First-principles data

Compound & Case & Theory & Remark & Result \\
\hline
gaseous As2H4 & name: diarsane & PBE0-D3(BJ)//ωB97X-D3(BJ) & not checked against measurements & EA (adiabatic) 0.13 eV; anion VDE 0.84 eV \\
CH3CH2CH2* → CH3CH2CH* + H* on Si-terminated TiSi(210) (b < c < a) & - & rev-vdW-DF2 & this method missed its lab check; the barrier may be too low, as DFT didn't follow the whole path & activation energy (Ea) relative to the adsorbed reactant state 0.68 eV \\